Simulation summary

Q: What does DFT-r2SCAN give for boron at an interstitial site in InAl3As4 (No. 215) (chemically ordered alloy)?
A: The net atomic charge of B from Bader analysis, defect charge state +3 is 0.23 e, the net atomic charge of B from Bader analysis, defect charge state +1 is -0.55 e, the net atomic charge of B from Bader analysis, defect charge state 0 is -0.70 e and the net atomic charge of B from Bader analysis, defect charge state -1 is -0.83 e.